crystal & space group & theory & remark & result \\
\hline
hexagonal Mg2LaZnP3 & No. 194 & PET-MAD-S 1.6 (machine-learned potential) & - & stiffness matrix element C44 30.17 GPa; Poisson's ratio (Voigt–Reuss–Hill average) 0.238; v_L (polycrystal) 5.637 km/s; transverse sound velocity v_t of the polycrystalline aggregate 3.305 km/s; Debye temperature from elastic constants 384.8 K \\
trigonal SnGe5Se5Te & No. 156 & PET-OMat-S (machine-learned potential) & - & stiffness matrix element C44 24.24 GPa; Poisson's ratio (Voigt–Reuss–Hill average) 0.255; v_L (polycrystal) 3.236 km/s; transverse sound velocity v_t of the polycrystalline aggregate 1.855 km/s; Debye temperature from elastic constants 208.8 K \\
rhombohedral CdHg4Zn3Se8 & No. 160 & Stillinger-Weber (force field) & - & stiffness matrix element C44 18.78 GPa; Poisson's ratio (Voigt–Reuss–Hill average) 0.323; v_L (polycrystal) 3.561 km/s; transverse sound velocity v_t of the polycrystalline aggregate 1.822 km/s; Debye temperature from elastic constants 205.4 K \\
cubic AuZn3 & No. 221 & PBEsol & - & stiffness matrix element C44 25.93 GPa; Poisson's ratio (Voigt–Reuss–Hill average) 0.400; v_L (polycrystal) 3.690 km/s; transverse sound velocity v_t of the polycrystalline aggregate 1.505 km/s; Debye temperature from elastic constants 207.6 K \\
tetragonal MnBeZn2O4 & No. 121 & PBE0 & - & stiffness matrix element C44 87.69 GPa; maximum site-projected spin moment 4.257 μ_B; Poisson's ratio (Voigt–Reuss–Hill average) 0.335; v_L (polycrystal) 6.793 km/s; transverse sound velocity v_t of the polycrystalline aggregate 3.385 km/s; Debye temperature from elastic constants 513.9 K \\
Mn2FeMoO6 & R3 & MACE-MPA-0 (machine-learned potential) & doubtful: it relaxed to a cell whose proportions differ from the given one's by over 8% & stiffness matrix element C44 29.27 GPa; Poisson's ratio (Voigt–Reuss–Hill average) 0.364; v_L (polycrystal) 5.537 km/s; transverse sound velocity v_t of the polycrystalline aggregate 2.561 km/s; Debye temperature from elastic constants 374.5 K \\
Ta4Mo3 & R-3m & MACE-MPA-0 (machine-learned potential) & - & stiffness matrix element C44 113.2 GPa; Poisson's ratio (Voigt–Reuss–Hill average) 0.351; v_L (polycrystal) 5.181 km/s; transverse sound velocity v_t of the polycrystalline aggregate 2.483 km/s; Debye temperature from elastic constants 323.6 K \\
tetragonal Ga4SiO4 & No. 82 & SevenNet-l3i5 (machine-learned potential) & - & stiffness matrix element C44 32.23 GPa; Poisson's ratio (Voigt–Reuss–Hill average) 0.350; v_L (polycrystal) 4.938 km/s; transverse sound velocity v_t of the polycrystalline aggregate 2.374 km/s; Debye temperature from elastic constants 314.5 K \\